Formula & Space group & Case & Theory & Remark & Net spin moment of the cell [μB] & Largest spin moment on one atom [μB] \\
\hline
K2NaCoN6O12 & Fm-3 & neutral point defect H_i, 44-atom simulation cell & r²SCAN+rVV10 & - & 1 & 0.248 \\
Pt2Se3Te & C2/m & Cr substituting for Pt (next to 5 Se and 1 Te), 1 in 12 & HSE06 & - & 2.834 & 3.135 \\
ferroelectric LiTaO3 & - & point defect Nb_Li, on 1 of 8 sublattice sites & r²SCAN+D3(BJ) & - & 2 & 0.879 \\
PtPdS4 & P21/c & point defect I_S (next to 2 Pd and 1 S), doped with 6.25% iodine & LAK & - & 1 & 0.380 \\
CdIn4As4Se & R3m & Ge substituting for As (site 1 of 4), 1 in 16 & r²SCAN+rVV10 & doubtful: the moment doesn't fit the electron count, so bands are partly filled on this k-mesh & 0.556 & 0.124 \\
wurtsalt ZnZrN2 & P3m1 & point defect Si_N (6-fold site), on 1 of 18 sublattice sites & PBEsol & - & 1 & 0.240 \\
cinnabar-type HgO & - & point defect Fe_Hg, on 1 of 12 sublattice sites & BEEF-vdW & doubtful: the moment doesn't fit the electron count, so bands are partly filled on this k-mesh & 4.626 & 3.748 \\
La2YAlO6 & R-3 & point defect Ca_Y, on 1 of 4 sublattice sites & r2SCAN & doubtful & 0.374 & 0.020 \\
perovskite ZnGeO3 & Pnma & point defect In_Ge, on 1 of 8 sublattice sites & WC & doubtful: the moment doesn't fit the electron count, so bands are partly filled on this k-mesh & 0.843 & 0.071 \\
TiSn3S8 & P3m1 & As substituting for S (site 6 of 8), 1 in 24 & r²SCAN+D3(BJ) & doubtful: the moment doesn't fit the electron count, so bands are partly filled on this k-mesh & 0.750 & 0.234 \\
BiTe2Br4 & P-1 & point defect Sb_Te (site 2 of 2), on 1 of 8 sublattice sites & r²SCAN+D3(BJ) & - & 1 & 0.305 \\
Ga3Al4BN8 & Cm & point defect Sn_Ga (site 2 of 2), on 1 of 12 sublattice sites & PBEsol & - & 0.926 & 0.106 \\